When the complex formed by Ge incorporated on the La sublattice and a missing O atom in hexagonal lanthanum(III) oxide (charge 0, spin 1/2, on the O site with 4 La at a mean 2.39 Å, about Cs symmetry, nucleus: La with 6 O at 2.36 to 2.56 Å, 3.97 Å from the atom with the most spin, mean of 2 alike) is calculated with hybrid DFT (HSE06) (remark: this charge is never the stable one; the isotropic part lacks core polarization), the ¹³⁹La isotropic hyperfine coupling constant is 29.1 MHz and the axial component T of the ¹³⁹La A-tensor (A∥ = a_iso + 2T) is 5.05 MHz.